Simulation summary

Cu₂LaSb₂O₄S₂ (space group I4/mmm)
functional: r2SCAN+rVV10
optical reflectivity R at 450 nm: 24 %
optical reflectivity R at 550 nm: 26 %
optical reflectivity R at 633 nm: 24 %
optical reflectivity R at 650 nm: 24 %

CaMg3Rh4 (space group P4/mmm)
functional: r²SCAN
optical reflectivity R at 450 nm: 51 %
optical reflectivity R at 550 nm: 54 %
optical reflectivity R at 633 nm: 56 %
optical reflectivity R at 650 nm: 57 %